{"formula": "NaLiNi4O6", "sg": "P-3m1", "xc": "GGA-PBE", "lattice parameter along the a axis [Å]": 2.950, "unit-cell edge length c [Å]": 14.86, "density [g/cm³]": 5.347, "mean NN distance [Å]": 2.043}
{"formula": "Ta5NbC3N3", "sg": "Imm2", "xc": "GGA-PBEsol", "lattice parameter along the a axis [Å]": 5.849, "b lattice parameter [Å]": 9.058, "unit-cell edge length c [Å]": 5.255, "density [g/cm³]": 12.83, "mean NN distance [Å]": 2.100}
{"formula": "ordered In0.2Ga0.8As", "sg": "R3m", "case": "uniaxial strain ∥ [1-100]: +0.8%", "xc": "GGA-PBE", "lattice parameter along the a axis [Å]": 4.150, "unit-cell edge length c [Å]": 50.59, "density [g/cm³]": 5.099, "mean NN distance [Å]": 2.504, "shortest Ga–neighbor distance in the first coordination shell [Å]": 2.480, "d_max from Ga to its first coordination shell [Å]": 2.527}
{"formula": "Ga2BAs3", "sg": "P3m1", "case": "at 0.5 GPa", "xc": "r²SCAN", "lattice parameter along the a axis [Å]": 3.803, "unit-cell edge length c [Å]": 9.399, "density [g/cm³]": 5.290, "mean NN distance [Å]": 2.259, "shortest As–neighbor distance in the first coordination shell [Å]": 2.067, "d_max from As to its first coordination shell [Å]": 2.441}